Simulation summary

Compound, Symmetry, Functional, Minimum scandium–tellurium bond distance d_min [Å], Minimum uranium–tellurium bond distance d_min [Å], Minimum rubidium–tellurium bond distance d_min [Å]
Rb3Sc2UTe6, "C2/m, no. 12", r²SCAN+rVV10, 2.98, 3.15, 3.52